Computed values

compound, space group, case, functional, remark, result
AlTiN2, I4_1/amd, "substitutional Au impurity at the Al site, alloy with ordered site occupancies", r²SCAN, not checked against measurements, solution energy of Au relative to bulk Au and bulk Al 7.13 eV
W, Im-3m, "vacancy-trapped oxygen, relative to the vacancy-free host, O adjacent to 5 W, H2O as O source and H2 as by-product", PBEsol on rescaled r2SCAN geometries, not checked against measurements, solution energy without ZPE correction 3.54 eV; solution energy E_sol with r²SCAN ZPE 3.32 eV
an extra Ag atom in amorphous TaN, -, "relaxed from the largest voids, mean over sites", RPBE on r2SCAN geometries, not checked against measurements; a learned potential made the glass; the glass settled further at some sites, solution energy referenced to bulk Ag 1.74 eV
glassy SiO2 of low density, -, "one Xe atom, deepest energy well in a single cell, centered 3.7 Å from the closest atom of the undisturbed matrix, with a closest contact of 3.71 Å between Xe and O", r2SCAN+rVV10, not checked against measurements; the glass is a bond-switching model, "dissolution energy (referenced to the free gas, negative if favorable) -0.37 eV; zero-point vibrational energy (ZPVE) correction to the solution energy 0.00 eV"
extra rhodium atom in fluorosilicate glass (SiOF) with F content of 7%, -, "charge state +1, E_F at midgap, averaged over the lowest-energy site of each cell", r²SCAN, not checked against measurements; the glass is a bond-switching model, solution energy referenced to bulk Rh 3.72 eV; solution energy referenced to the isolated Rh atom -1.69 eV
SiO2 glass with six Si atoms per OH group (represented by Si36O75H6), -, "one CO molecule, deepest energy well in a single cell, centered 3.06 Å from the closest atom of the undisturbed matrix, with a closest contact of 2.16 Å between C and H", r2SCAN+rVV10, not checked against measurements; the glass is a bond-switching model, "dissolution energy (referenced to the free gas, negative if favorable) -0.34 eV; zero-point vibrational energy (ZPVE) correction to the solution energy 0.04 eV"
an extra Cu atom in porous organosilicate glass (SiCOH) with two methyl groups to three Si, -, "charge 0, mean over cells' lowest sites", r2SCAN+rVV10 on r2SCAN geometries, not checked against measurements; the glass is a bond-switching model, solution energy referenced to bulk Cu 3.53 eV; solution energy referenced to the isolated Cu atom -0.61 eV
RhSi, Pnma, "bound N–vacancy pair, with the vacancy on the Rh site,, N neighboring 3 Si and 1 Rh, vacancy creation included, reference states: N2(g) for added N, elemental rhodium for removed Rh", r2SCAN+rVV10 on rescaled r2SCAN geometries, not checked against measurements, solution energy without ZPE correction 2.77 eV; solution energy E_sol with r²SCAN ZPE 2.80 eV
Mo atom inserted into amorphous La2O3, -, "charge state +1, E_F at midgap, averaged over the lowest-energy site of each cell", DD-PBE0 on r2SCAN geometries, not checked against measurements; a learned potential made the glass; charge or spin leaves the guest in some cells; the glass settled further in some cells; this method may prefer other sites, solution energy referenced to the isolated Mo atom -3.12 eV
Al3Ti, I4/mmm, substitutional Li impurity at the Ti site, PBEsol on r2SCAN geometries, not checked against measurements, solution energy of Li relative to bulk Li and bulk Ti 1.55 eV
Na atom inserted into amorphous SiO2, -, "charge state +1, E_F at midgap, averaged over the lowest-energy site of each cell", PBEsol on r2SCAN geometries, not checked against measurements; a learned potential made the glass, solution energy referenced to bulk Na -1.65 eV; solution energy referenced to the isolated Na atom -2.80 eV
bridged organosilica glass (SiCOH) with 25% CH2 and 75% O bridges (simulated as Si32C16O48H32), -, "one N2 molecule, deepest energy well in a single cell, centered 3.03 Å from the closest atom of the undisturbed matrix, with a closest contact of 2.81 Å between N and H", r2SCAN+rVV10, not checked against measurements; the glass is a bond-switching model, "dissolution energy (referenced to the free gas, negative if favorable) -0.27 eV; zero-point vibrational energy (ZPVE) correction to the solution energy 0.03 eV"
Ta atom inserted into amorphous Ta4N, -, "largest interstitial voids as initial sites, relaxed, arithmetic mean over sites", RPBE on r2SCAN geometries, not checked against measurements; a learned potential made the glass, solution energy referenced to bulk Ta 0.24 eV
"single K interstitial in amorphous SiOₓ, x = 1.5", -, "charge state +1, E_F at midgap, averaged over the lowest-energy site of each cell", PBEsol on r2SCAN geometries, not checked against measurements; the glass is a bond-switching model, solution energy referenced to bulk K -1.48 eV; solution energy referenced to the isolated K atom -2.40 eV
Al atom inserted into amorphous Sc2O3, -, "charge state +3, E_F at midgap, averaged over the lowest-energy site of each cell", PBEsol on r2SCAN geometries, not checked against measurements; a learned potential made the glass; the glass settled further in some cells, solution energy referenced to bulk Al -4.03 eV; solution energy referenced to the isolated Al atom -7.84 eV
Ta2N, P-31m, substitutional Li impurity at the Ta site, r²SCAN, not checked against measurements, solution energy of Li relative to bulk Li and bulk Ta 0.91 eV
"added Cd atom in organosilicate glass (SiCOH), methyl-to-silicon ratio 2:3", -, "charge state +2, E_F at midgap, averaged over the lowest-energy site of each cell", DD-PBE0 on r2SCAN geometries, not checked against measurements; the glass is a bond-switching model, solution energy referenced to the isolated Cd atom 1.42 eV
an extra Sc atom in amorphous Al2O3, -, "charge +1, Fermi level at mid-gap, mean over cells' lowest sites", HSE06 on r2SCAN geometries, not checked against measurements; a learned potential made the glass; the glass settled further in some cells; charge or spin leaves the guest in some cells, solution energy referenced to the isolated Sc atom -5.15 eV
MoC, P-6m2, substitutional Cu impurity at the C site, optB86b-vdW on r2SCAN geometries, not checked against measurements, dissolution energy of Cu with bulk Cu and diamond as reference states 5.46 eV
an extra Sn atom in amorphous SiOₓ with x = 1.5, -, "charge +2, Fermi level at mid-gap, mean over cells' lowest sites", DD-PBE0 on r2SCAN geometries, not checked against measurements; the glass is a bond-switching model, solution energy referenced to the isolated Sn atom 1.24 eV
Al2Au, Fm-3m, "bound O–vacancy pair, with the vacancy on the Au site,, O neighboring 3 Al, incl. Au vacancy formation, μ_O from H2O with H2 as product, μ_Au from pure Au", RPBE on rescaled r2SCAN geometries, not checked against measurements, solution energy without ZPE correction 1.89 eV; solution energy E_sol with r²SCAN ZPE 1.67 eV
Co atom inserted into amorphous CaMgSi2O6, -, "charge state +2, E_F at midgap, averaged over the lowest-energy site of each cell", HSE06 on r2SCAN geometries, not checked against measurements; a learned potential made the glass, solution energy referenced to the isolated Co atom -3.69 eV
Ti2N, P4_2/mnm, "substitutional Co impurity at the N site, Δμ_i ≤ 0 and vacancy E_f ≥ 0 as the only bounds on the rich limits, no limits from other compounds", r²SCAN, not checked against measurements, heat of solution of bulk cobalt at the Ti-rich limit 1.91 eV; heat of solution of bulk cobalt at the N-rich limit 6.31 eV
TaC, Fm-3m, "bound Cl–vacancy pair, with the vacancy on the Ta site,, Cl next to 5 Ta and 9 C, host C displaced off the lattice sites, including the vacancy's formation, Cl taken from HCl with release of H2, removed Ta referred to the pure element", RPBE on rescaled r2SCAN geometries, not checked against measurements, solution energy without ZPE correction 8.16 eV; solution energy E_sol with r²SCAN ZPE 8.17 eV
NiSi, Pnma, "substitutional Mn impurity at the Ni site, Δμ_i ≤ 0 and vacancy E_f ≥ 0 as the only bounds on the rich limits, no limits from other compounds", RPBE on r2SCAN geometries, not checked against measurements, heat of solution of bulk manganese at the Ni-rich limit 0.39 eV; heat of solution of bulk manganese at the Si-rich limit -0.53 eV
TiB2, P6/mmm, "substitutional W impurity at the Ti site, Δμ_i ≤ 0 and vacancy E_f ≥ 0 as the only bounds on the rich limits, no limits from other compounds", optB86b-vdW on r2SCAN geometries, not checked against measurements; may not be converged with the cell's size, heat of solution of bulk tungsten at the Ti-rich limit 2.11 eV; heat of solution of bulk tungsten at the B-rich limit -1.18 eV
Al3Sc, Pm-3m, "Cl trapped at a vacancy of Sc, Cl next to 12 Al, including the vacancy's formation, Cl taken from HCl with release of H2, removed Sc referred to the pure element", r²SCAN, not checked against measurements, solution energy without ZPE correction 4.26 eV; zero-point-corrected energy of solution ΔE_sol 4.24 eV
WC, P-6m2, "bound O–vacancy pair, with the vacancy on the C site,, O neighboring 6 W and 8 C, vacancy creation included, reference states: O2(g) for added O, elemental carbon for removed C", RPBE on rescaled r2SCAN geometries, not checked against measurements, solution energy without ZPE correction -1.35 eV; solution energy E_sol with r²SCAN ZPE -1.31 eV
an extra Sb atom in amorphous Al2O3, -, "charge +4, Fermi level at mid-gap, mean over cells' lowest sites", r2SCAN+rVV10 on r2SCAN geometries, not checked against measurements; a learned potential made the glass; charge or spin leaves the guest in some cells; an electronic state is unsure, solution energy referenced to bulk Sb 5.99 eV; solution energy referenced to the isolated Sb atom 3.20 eV
extra Sr atom in OSG (SiCOH) with a methyl group on every Si, -, "charge state +2, E_F at midgap, averaged over the lowest-energy site of each cell", PBEsol on r2SCAN geometries, not checked against measurements; the glass is a bond-switching model, solution energy referenced to bulk Sr -0.81 eV; solution energy referenced to the isolated Sr atom -2.62 eV
hydrogenated amorphous silicon carbonitride (SiCN:H) with 39% H (modelled as Si36N22C28H54), -, "one H2 molecule, at one cell's lowest site, centred 2.61 Å from the nearest atom of the undisturbed glass, closest contact H to H 2.62 Å", rev-vdW-DF2 on r2SCAN+rVV10 geometries, not checked against measurements; the glass is a bond-switching model, "dissolution energy (referenced to the free gas, negative if favorable) -0.13 eV"
AlTi2N, P6_3/mmc, substitutional Ru impurity at the N site, RPBE on r2SCAN geometries, not checked against measurements, "heat of solution of ruthenium (references: bulk Ru, N2) 7.01 eV"